DFT results

(100)-oriented CaB2C2 surface [#140], 5.3 Å slab
functional: HSE12
CBM depth below vacuum: 2.33 eV

(0001)-oriented CrPd3Cu3 surface [#176], 8.8 Å slab
functional: DFT-HSE06
remark: not the ground state
mean density of states in a window of roughly ±0.2 eV centred on EF: 0.337 states/eV per atom
spin polarization P close to the Fermi level: 36.54 %
maximum atom-resolved spin moment: 3.857 Bohr magnetons